According to r2SCAN+rVV10, a neutral Si vacancy in stannite Cu2HgSiTe4 (space group I-42m) (Si-rich) has an energy of formation with atoms fixed at their unrelaxed positions of 1.97 eV. At the DFT-r2SCAN level, Ca5Sn2Bi (space group I4/mcm) shows a heat of formation of -0.86 eV atom⁻¹. According to DFT-r2SCAN, iridium-193 Mössbauer spectra of hexagonal Ga3 Ir1 Ni1 Rh1 Ti3 (space group P-6) has a Mössbauer quadrupole splitting of iridium of 3.80 mm/s, a principal EFG component V_zz at the Ir site of 24.6 ×10²¹ V/m² and an asymmetry parameter of the electric field gradient at Ir of 0.00. At the DFT-r2SCAN level, tetragonal Al1 Ir2 Mg1 (space group P4/mmm) shows an absolute value of the nuclear quadrupole coupling constant of iridium of 13.1 MHz and a position of the highest-frequency peak in the iridium NQR spectrum of 6.65 MHz. According to DFT-r2SCAN, the 197Au Mössbauer spectrum of Pd8Au2P (space group Immm) has a Mössbauer quadrupole splitting of gold of 0.17 mm/s, a principal EFG component V_zz at the Au site of 1.44 ×10²¹ V/m² and an asymmetry parameter of the electric field gradient at Au of 0.76. At the r2SCAN with HSE06 band edges level, a B vacancy defect in tetragonal Al2 B2 F2 O6 Sn1 (space group I41/amd) (Δμ at the growth limit of lowest defect ΔH_f) shows an E_f(q = -2, E_F = E_VBM) of 11.02 eV. According to DFT-r2SCAN, iridium-193 Mössbauer spectra of monoclinic Au1 Ca8 Ir2 (space group Cm) has a Mössbauer quadrupole splitting of iridium of -1.62 mm/s, a principal EFG component V_zz at the Ir site of -10.5 ×10²¹ V/m² and an asymmetry parameter of the electric field gradient at Ir of 0.12. At the r2SCAN+U level, tetragonal Eu1 P2 Ru2 (space group I4/mmm) shows a Curie transition temperature of 28 K, a T_MFA of 34 K, a Curie-Weiss temperature θ_CW of 34 K and a magnon band width of 3.2 meV. At the HSE06 + spin-orbit coupling level, Ba2ZrTiS6 (space group R-3m) shows an electrical conductivity per relaxation time σ/τ of the undoped material at 300 K of 4e-06 ×10¹⁸ per Ω m s. According to DFT-r2SCAN, tetragonal C1 Pt1 Ru1 Y2 (space group P4/mmm) has a principal EFG component V_zz at the Pt site of 15.6 ×10²¹ V/m² and an asymmetry parameter of the electric field gradient at Pt of 0.00. At the r2SCAN+rVV10 shifted to the HSE06 gap level, monoclinic B1 F5 In2 (space group Cm) shows a n at 589 nm of 2.31. At the r2SCAN+rVV10 with HSE06 band edges level, a Cl-for-S substitution in orthorhombic tin monosulfide (space group Pnma) (Δμ at the growth limit of lowest defect ΔH_f) (remark: further charges may be stable) shows an E_f(q = -1, E_F = E_VBM) of 2.95 eV. According to r2SCAN + spin-orbit coupling, tetragonal Ni4 Pt5 Rh1 (space group P4/mmm) has a μ_orb of Rh (spins ∥ c) of 0.060 Bohr magnetons and an orbital moment per Rh atom (M ∥ a) of 0.040 Bohr magnetons. At the DFT-r2SCAN level, hexagonal Au1 Cu1 Mg3 Y3 Zn1 (space group P-6) shows an absolute value of the nuclear quadrupole coupling constant of gold of 250 MHz and a position of the highest-frequency peak in the gold NQR spectrum of 125 MHz. At the DFT-r2SCAN level, iridium-193 Mössbauer spectra of trigonal Bi1 Ir1 O6 Y1 (space group P-31c) shows a Mössbauer quadrupole splitting of iridium of 0.61 mm/s, a principal EFG component V_zz at the Ir site of 3.96 ×10²¹ V/m² and an asymmetry parameter of the electric field gradient at Ir of 0.00. At the r2SCAN shifted to the HSE06 gap level, triclinic Ag1 Ba1 O8 W2 (space group P-1) shows an α_direct at λ = 589 nm of 39 per μm. At the DFT-r2SCAN level, iridium-193 Mössbauer spectra of orthorhombic Ir1 Mo1 Nb1 Rh1 (space group Pmmm) shows a Mössbauer quadrupole splitting of iridium of -0.36 mm/s, a principal EFG component V_zz at the Ir site of -2.25 ×10²¹ V/m² and an asymmetry parameter of the electric field gradient at Ir of 0.52. According to DFT-r2SCAN, α-cristobalite SiO2 (space group P41212) (at 300 K) has a phonon thermal conductivity along the a axis of 7.9 W/m·K, a κ_L,b of 7.9 W/m·K and a κ_L,c of 8.6 W/m·K. Experimentally, it has a thermal conductivity of 6 W/(m K) (α-cristobalite, 298 K, approximate value). At the DFT-r2SCAN level, CsCr4VSe8 (space group P-1) shows a Se 4p electron count per atom (filled states) of 4.7 and an occupied Se 4p band centre relative to the VBM of -3.08 eV. According to HSE06 + spin-orbit coupling, holes in the valence band of rhombohedral As2 Se1 Te2 (space group R-3m) has a Seebeck coefficient (1e+18 cm⁻³ doping, 900 K) of 54 uV/K. According to DD-RSH-CAM, Cu vacancy in stannite CuZn2InS4 (space group I-42m) has an acceptor level (-1/0) above E_v of 1.09 eV and an acceptor level (-1/0) below E_c of 1.61 eV. At the DFT-r2SCAN level, tetragonal Ir3 La2 Rh1 Si4 (space group P-4m2) shows a principal EFG component V_zz at the Rh site of 1.83 ×10²¹ V/m². According to r2SCAN + spin-orbit coupling, orthorhombic Co2 Ni1 Ti6 (space group Fmmm) has a magnetocrystalline anisotropy coefficient of 0.0075 MJ/m³ and an E_MAE of 0.0030 meV per magnetic atom. According to r2SCAN+rVV10 with HSE06 band edges, a Sn-on-Zr antisite in monoclinic F6 Sn1 Zr1 (space group P2/c) (Δμ at the growth limit of lowest defect ΔH_f) (remark: further charges may be stable) has a formation energy with the Fermi level at midgap of 0.53 eV.